Computed values

DFT (r2SCAN) run on BaAs3 [#14], (100) slab, film 12.9 angstroms in thickness finished: avg. NN distance rNN = 2.651 Å, film thickness t from the outermost nuclear positions = 11.16 Å, min. internuclear distance = 2.416 Å
DFT (r2SCAN) run on La2AgSn2 [#127], (100) slab, film 7.6 angstroms in thickness finished: avg. NN distance rNN = 3.089 Å, film thickness t from the outermost nuclear positions = 6.708 Å, min. internuclear distance = 2.927 Å